Computed values

RbK₄AgO₂Te [P4/mmm] by r2SCAN => ⟨ε∞⟩ 3.206, long-wavelength index of refraction (isotropic average) 1.791
Ga2AlBP4 [R3m], -2.25% biaxial strain in the (11-20) plane, other dimensions held by PBEsol (remark: doubtful) => ⟨ε∞⟩ 10.06, long-wavelength index of refraction (isotropic average) 3.172
RbAsTe2 [R3m] by PBEsol (remark: doubtful) => ⟨ε∞⟩ 15.94, long-wavelength index of refraction (isotropic average) 3.992
delafossite silver aluminium oxide [R3̄m] by r2SCAN+D3(BJ) => ⟨ε∞⟩ 5.323, long-wavelength index of refraction (isotropic average) 2.307
BeCdSe₂ [Cm] by r2SCAN+D3(BJ)-ATM => ⟨ε∞⟩ 6.150, long-wavelength index of refraction (isotropic average) 2.480
MgCd₂Se₃ [P3m1] by PBEsol (remark: doubtful) => ⟨ε∞⟩ 6.644, long-wavelength index of refraction (isotropic average) 2.578
NiAs-type BaO [P63/mmc] by r2SCAN+D3(BJ) => ⟨ε∞⟩ 4.199, long-wavelength index of refraction (isotropic average) 2.049, extraordinary minus ordinary refractive index 0.046; vs measured: BaO (Fm-3m): electronic permittivity 4 (298 K), refractive index 1.98 (at 589 nm, made by fusion)
BaSrO₄ [Pmmm], 1 + 1 superlattice by LDA => ⟨ε∞⟩ 3.479, long-wavelength index of refraction (isotropic average) 1.865